{"compound": "amorphous HfO₂ with 6.7 OH/nm²", "system": "HfCl4 adsorbed on a full inhibitor layer of methanesulfonic acid (bound by MeSO3H + OH* → CH3SO3* + H2O; 4.2 per nm²), 1.19 nm² cell", "method": "r2SCAN+rVV10", "remark": "one patch of a glass that a learned potential made", "Q_Bader(adsorbate) [e]": -0.07}